Within PBEsol, a (110)-oriented C2 Nb1 Ta1 surface (P4/mmm, tetragonal) (thickness t = 11.2 Å) is found to have a calculated VBM–CBM gap of 0.00 eV.